DFT results

Calculations on the band of the O-H stretch of weakly hydrogen-bonded OH bonded to Si (the lower in wavenumber of 2 such; one mode per cell) at the reacting site after the step O-H* + HfCl4 → O-HfCl3* + HCl on α-cristobalite SiO2(101) slab bearing 4.9 single silanols (≡Si-OH) per square nanometer of surface (simulation cell of 1.6 nm²) with GGA-PBEsol (remark: not checked against measurements; the product may have lower forms; rough, from few k-points) yield an infrared intensity (per cell, summed over both in-plane directions) of 790 km/mol. Calculations on the helium–chlorine neutral-atom pair in isolation (lowest-energy spin-unrestricted solution found) with scalar-relativistic r2SCAN yield a net number of unpaired spins (0.6 Å apart) of 1, a net number of unpaired spins (0.7 Å apart) of 1, a net number of unpaired spins (0.8 Å apart) of 1, a net number of unpaired spins (0.9 Å apart) of 1, a net number of unpaired spins (1 Å apart) of 1 and a net number of unpaired spins (1.1 Å apart) of 1. Calculations on the gas-phase dissociation Ru(EtCp)Et(CO)2⁻ → Ru(EtCp)(CO)2 + C2H5⁻ with ωB97M-V//ωB97X-D3(BJ) (remark: not checked against measurements) yield a dissociation energy at 0 K of 2.55 eV. Calculations on the chlorine–hafnium neutral-atom pair in isolation (most stable electronic state found) with scalar-relativistic r2SCAN yield a highest occupied orbital energy (0.3 Å apart) of -3.59 eV, a highest occupied orbital energy (0.35 Å apart) of -2.82 eV, a highest occupied orbital energy (0.4 Å apart) of -3.01 eV, a highest occupied orbital energy (0.45 Å apart) of -3.59 eV, a highest occupied orbital energy (0.5 Å apart) of -3.45 eV and a highest occupied orbital energy (0.6 Å apart) of -3.45 eV.